Calculated properties

Crystal  System  Method  Remark  Distance from Sb to its nearest bonded N neighbour [angstrom]  Longest Sb–N bond [angstrom]  Length of the Sb-O bond to the substrate [angstrom]  Height h above the top non-H atom of the adsorbate-free slab [angstrom]
α-cristobalite SiO2(101) with 4.9 single silanols per nm²  Sb atom (in C4H12N2Sb; bonded to 2 N, and to O of the surface) of the adsorbed product of the step O-H* + Sb(NMe2)3 → O-Sb(NMe2)2* + HNMe2, coverage 0.61 per nm²  r²SCAN+rVV10  the product may have lower forms  2.00  2.08  1.97  1.2